r²SCAN predicts that the bound vacancy–fluorine pair in cubic W (tungsten) (space group Pm-3n, cubic) (the lowest of the inequivalent W sites, vacancies in equilibrium, under 1 bar of F2, if no compound forms) (remark: not checked against measurements) has a base-10 logarithm of the solid solubility of fluorine at 100 °C in atoms per matrix atom of -36.7, a base-10 logarithm of the solid solubility of fluorine at 400 °C in atoms per matrix atom of -21.9 and a base-10 logarithm of the solid solubility of fluorine at 800 °C in atoms per matrix atom of -15.0.

RPBE on rescaled r2SCAN geometries predicts that the bound vacancy–fluorine pair in cubic Al (aluminum) (space group Fm-3m, cubic) (exposed to HF and H2 at 1 bar each, equilibrium vacancy population, compound formation suppressed) (remark: not checked against measurements) has a base-10 logarithm of the solid solubility of fluorine at 100 °C in atoms per matrix atom of -10.5, a base-10 logarithm of the solid solubility of fluorine at 400 °C in atoms per matrix atom of -7.4 and a base-10 logarithm of the solid solubility of fluorine at 800 °C in atoms per matrix atom of -5.8.

r2SCAN+rVV10 on rescaled r2SCAN geometries gives F(i) in hexagonal Ru (ruthenium metal) (space group P6_3/mmc, hexagonal) (1 bar F2 atmosphere, in the absence of compound formation) (remark: not checked against measurements) a base-10 logarithm of the solid solubility of fluorine at 100 °C in atoms per matrix atom of -47.5, a base-10 logarithm of the solid solubility of fluorine at 400 °C in atoms per matrix atom of -28.3 and a base-10 logarithm of the solid solubility of fluorine at 800 °C in atoms per matrix atom of -19.4.